1. RhPtBe2 (Fm-3m): r2SCAN meta-GGA incompressibility 234 GPa
2. Sc11Os4 (Fm-3m): r2SCAN meta-GGA incompressibility 107 GPa